{"compound": "CsGaBr4", "space_group": "Pnma", "system": "(001) surface, 10.0 Å film", "method": "DFT-HSE06", "VBM depth below vacuum [eV]": 7.9}
{"compound": "Pb5SSe3Te", "space_group": "I4mm", "system": "(100) surface, 8.7 Å film", "method": "HISS", "electron affinity χ [eV]": 3.5}
{"compound": "Ag4AlTi", "space_group": "Cmmm, #65", "method": "RPA@r2SCAN", "formation energy [eV/atom]": 0.0}
{"compound": "AlAsGaSb(0 1 0) slab", "space_group": "Pmm2, #25", "system": "14.6 Å thick", "method": "WC", "electron affinity χ [eV]": 4.1}
{"compound": "SnV", "system": "(10-11) thin film, approximately 8 Å thick, with In on the outermost Sn sites", "method": "DFT-PBEsol", "magnetic moment per atom [Bohr magnetons per atom]": 0.0}
{"compound": "Pt2Sc2Se7", "space_group": "Fd-3m, #227", "method": "DFT-r2SCAN", "mass density [g/cm³]": 6.998, "average nearest-neighbour interatomic distance [angstrom]": 2.558, "a-axis lattice constant [angstrom]": 12.52, "mean Pt–neighbor distance (6 nearest neighbors) [angstrom]": 2.500}
{"compound": "YScAg4", "space_group": "Cmmm", "system": "(100) surface, 5.1 Å film", "method": "DFT-HSE06", "calculated E_gap [eV]": 0.0}
{"compound": "AlAu", "space_group": "Pnma, #62", "method": "LDA+SOC", "formation energy [eV/atom]": -0.5, "experimental value": "AlAu (β): formation enthalpy -77.4 kJ/mol, or -0.401 eV/atom"}
{"compound": "CaCu6Pd6", "space_group": "C2/m, #12", "system": "neutral Pd-site vacancy (site 2 of 3), 26 atoms/cell", "method": "DFT-HSE06", "DOS within ~0.4 eV of E_F [states/eV per atom]": 0.213}
{"compound": "L12 TiIr3", "space_group": "Pm-3m", "system": "Mn substituting for Ir, 1 in 24", "method": "DFT-HSE06", "DOS within ~0.4 eV of E_F [states/eV per atom]": 0.501, "spin polarization around the Fermi energy [%]": -0.75, "net μ_spin per cell [μB]": 3.308, "maximum local spin moment [μB]": 3.994}
{"compound": "IrRu2Si3(1 1 0) slab", "space_group": "P4/mmm, #123", "system": "6.3 Å thick", "method": "DFT-PBEsol", "remark": "doubtful", "DOS within ~0.2 eV of E_F [states/eV per atom]": 0.408}
{"compound": "defect chalcopyrite CdAl2S4", "space_group": "I-4", "system": "Ge substituting for Al (site 2 of 2), 1 in 10", "method": "SevenNet-0+D3(BJ) (machine-learned potential)", "substitutional energy [eV]": 2.1}
{"compound": "Al3Ge2Sc3Zn", "space_group": "P31m, #157", "system": "Ga dopant on a Ge site, 1 out of 6", "method": "r2SCAN+SOC", "DOS within ~0.4 eV of E_F [states/eV per atom]": 0.448}
{"compound": "Mo10PSi5", "space_group": "C2, #5", "system": "neutral Mo-on-Si antisite defect (next to 10 Mo), 32 atoms/cell", "method": "DFT-PBEsol", "DOS within ~0.4 eV of E_F [states/eV per atom]": 0.683}
{"compound": "Ge6Sn", "space_group": "R-3m, #166", "system": "neutral Ge-site vacancy (site 1 of 6), Ge-rich environment, 42 atoms per supercell", "method": "DFT (LDA)", "remark": "doubtful: it includes the strain energy of another functional's geometry", "energy of formation [eV]": 1.7}
{"compound": "BeCa2N2", "space_group": "I4/mmm, #139", "system": "O dopant on a N site, 1 out of 10", "method": "DD-r2SCANH", "calculated highest occupied to lowest unoccupied eigenvalue gap [eV]": 0.000}